Simulation summary

orthorhombic HfTiSnO6 (Pna2_1, orthorhombic) / G0W0 from r2SCAN (with r2SCAN's spin-orbit coupling added) / calculated least direct gap by G0W0 with spin-orbit coupling: 5.25 eV / calculated excess of the least direct gap over the band gap by G0W0 with spin-orbit coupling: 0.19 eV
NaAlBiSb3 (Pnma), temperature: 600, bands: hse06, carriers: electrons, doping: 19 / phonons at Γ and the response to a field (r2SCAN+rVV10) / static permittivity, as AMSET was given it: 19.2 / polar phonon's effective energy: 14 meV
SrCa3Bi2O2 (Fmm2) / rev-vdW-DF2 / volume: 25.7 Å³ per atom
tetragonal TaNb2B3O12 (I4_1/amd, tetragonal) / HSE06 / formation energy: -2.71 eV per atom
cubic WFeSn (F-43m, cubic) / r2SCAN / volume: 16.6 Å³ per atom
La5AuTe4 (I4/m), (110) surface / r2SCAN / surface energy: 0.64 J/m²
tetragonal CoSc2RhTe2 (P-4m2, tetragonal) / Meep, on r2SCAN with the gap of HSE06 / wire-grid extinction ratio at 365 nm: 35.2 dB / wire-grid transmittance at 365 nm: 63 %
tetragonal RuIr2O6 (P4_2/mnm, tetragonal) / r2SCAN / calculated band gap: 0.00 eV
(100) orthorhombic TbNiC2 surface (Amm2, orthorhombic), non-spin-polarized / r2SCAN / work function: 3.08 eV
monoclinic InSbSe (P2/m, monoclinic) / r2SCAN+rVV10 / density: 5.93 g/cm³ / energy above competing phases: 31 meV/atom / cohesive energy: 3.14 eV/atom
monoclinic HfW2O8 (C2/c, monoclinic) / HSE06 / calculated band gap: 4.71 eV
(105) tetragonal CsPd2P2 surface (I4/mmm, tetragonal) / r2SCAN / work function: 3.14 eV
tetragonal InAlP2 (I-42d, tetragonal) / r2SCAN+rVV10 / net magnetic moment: 0.00 μB per atom
orthorhombic CoGe (Pnma, orthorhombic) / r2SCAN / density: 8.36 g/cm³ / energy above competing phases: -84 meV/atom / cohesive energy: 4.39 eV/atom [observed: CoGe (Ni3Sn4 type, C2/m): density = 8.24 g/cm³ (pycnometric)]
As2Te2Se (R-3m) / HSE06 / calculated least direct gap: 0.90 eV
orthorhombic CsZnIn2P3 (Ama2, orthorhombic) / r2SCAN / shear modulus: 24 GPa / Young's modulus: 64 GPa